Formula	System	Theory	Remark	Quadrupole coupling C_Q of ¹⁷O [MHz]
amorphous InGaZnO4	O atom (bonded to 1 In, 1 Ga and 1 Zn; to 1 In, 1 Ga and 2 Zn without the defect; 3.66 Å from the defect) at an O vacancy (charge +2; the missing O was bonded to 1 Ga and 2 Zn; nearest metals Zn at 1.9 Å, Ga at 2.1 Å, Zn at 2.6 Å, Zn at 2.8 Å and Zn at 3.3 Å)	HSE06 on r²SCAN geometries	such values missed their lab check; a learned potential made the glass	3.65